DFT results

HSE06 predicts that monoclinic Cs₂KVI₆ (cesium potassium vanadium iodide) in C2/m has a sizes of the largest moments within atomic spheres (V) of 1.97 μB.
r2SCAN predicts that hexagonal ScNb<sub>3</sub>S<sub>6</sub> in No. 182 has a bulk modulus of 94 GPa.
r2SCAN gives tetragonal Lu<sub>2</sub>BiO<sub>2</sub> in No. 139 a mean Bader basin volume (Lu) of 13.8 Å³, a mean Bader basin volume (Bi) of 42.2 Å³ and a mean Bader basin volume (O) of 12.6 Å³.
r2SCAN gives skutterudite CoSb<sub>3</sub> a mean Bader charge (Co) of -0.24 e and a mean Bader charge (Sb) of 0.08 e.
r2SCAN shifted to the HSE06 gap gives LiCu2F5 in Cmcm a refractive index at long wavelengths of 1.51, an electronic permittivity of 2.29, a refractive index at 589 nm of 1.53, a birefringence at long wavelengths of 0.158, a birefringence at 589 nm of 0.179 and a Abbe number of 38.
r2SCAN+U predicts that BaEu2NiO5 in Immm has a log moment slope with log volume of 0.08 and a hydrostatic bulk modulus of 132 GPa.
r2SCAN predicts that orthorhombic TiPtZn in No. 63 has a quadrupole coupling size (Zn) of 22.9 MHz and a highest NQR line (Zn) of 6.85 MHz.
HSE06 gives monoclinic BaEr<sub>2</sub>Si<sub>3</sub>O<sub>10</sub> in No. 11 (remark: 4f levels left out) a computed band gap of 6.6 eV.
r2SCAN+rVV10 gives LaZnBi2 in P4/nmm a reflectance (450 nm) of 56 %, a reflectance (550 nm) of 58 %, a reflectance (633 nm) of 58 % and a reflectance (650 nm) of 57 %.
r2SCAN+rVV10 gives rhombohedral CsTlCl<sub>2</sub> in No. 166 an electron mass (in the ab plane) of 0.47 m_e and an electron mass (along c) of 0.63 m_e.
r2SCAN+rVV10 gives monoclinic C<sub>6</sub>H<sub>6</sub>CdN<sub>8</sub>O<sub>4</sub> in No. 15 an energy of formation of -0.3 eV per atom.
r2SCAN gives triclinic Ni<sub>2</sub>Ru<sub>3</sub>Ir<sub>6</sub> in No. 2 a computed band gap of 0.0 eV.
r2SCAN+rVV10 gives La3IrS2 in I4/mmm a reflectance (450 nm) of 30 %, a reflectance (550 nm) of 33 %, a reflectance (633 nm) of 30 % and a reflectance (650 nm) of 30 %.
r2SCAN+rVV10 gives CsBiCdI6 in P312 an electrons per atom (filled shells, Cs 5p) of 6.0, a band centre from the valence band top (filled shells, Cs 5p) of -7.19 eV, an electrons per atom (filled shells, Bi 6s) of 2.0, a band centre from the valence band top (filled shells, Bi 6s) of -9.83 eV, an electrons per atom (filled shells, Bi 6p) of 2.3 and an electrons per atom (filled shells, Cd 4d) of 10.
r2SCAN gives tetragonal CaMgCdF<sub>6</sub> in No. 102 an electron density of states mass of 0.60 m_e, an effective density of conduction states at 300 K of 1.2e+19 per cm³, a distance to the next conduction band of 1.19 eV, a hole mass of 3.0 m_e, a hole density of states mass of 12 m_e and an effective density of valence states at 300 K of 1.1e+21 per cm³.
r2SCAN+rVV10 gives Ca2Ge2Bi in P4/mbm an electrons per atom (filled shells, Ge 4s) of 1.6, a band centre from the Fermi level (filled shells, Ge 4s) of -8.29 eV, an electrons per atom (filled shells, Ge 4p) of 3.4, a band centre from the Fermi level (filled shells, Ge 4p) of -2.38 eV, an electrons per atom (filled shells, Bi 6s) of 1.9 and a band centre from the Fermi level (filled shells, Bi 6s) of -11.04 eV.